* SiI$_{3}$ adspecies on the Si termination of CoSi$_{2}$(111): RPBE//rev-vdW-DF2 (remark: the same calculation in rev-vdW-DF2 missed its lab check; some starts fell apart, so it may be short-lived) formation energy (against HI(g), SiH4(g) and H2(g)) -2.16 eV
* atomic O adsorbed on Ru(0001) precovered with 1.3 chd per nm², 1.59 nm² cell, chd: 1,3-cyclohexadiene: r2SCAN+rVV10//rev-vdW-DF2 (remark: the same calculation in rev-vdW-DF2 missed its lab check on clean surfaces; the search may have missed a lower arrangement of the layer) formation energy (against H2O(g) and H2(g)) -0.70 eV
* Mo(HBr)(NH)Br$_{3}$(ads) on β-Mo$_{2}$N(001) (Mo/N-term.): RPBE//rev-vdW-DF2 (remark: the same calculation in rev-vdW-DF2 missed its lab check) formation energy (against Mo(s), HBr(g), NH3(g) and H2(g)) -3.83 eV
* interstitial O near the a-HfO$_{2}$/a-InGaZnO$_{4}$ interface, 1.4 Å inside a-InGaZnO$_{4}$ from interface 1, coordinated by 1 O (q = +2) or by 1 Ga and 3 Zn (q = -2), E$_{F}$ = E$_{V}$ of a-InGaZnO$_{4}$, O$_{2}$ molecule reference: HISS (remark: one site in one model; includes a wider rearrangement of the stack; the defect moves or rebonds away from this site; not checked against measurements) formation energy (charge -1) 3.54 eV, formation energy (charge -2) 5.91 eV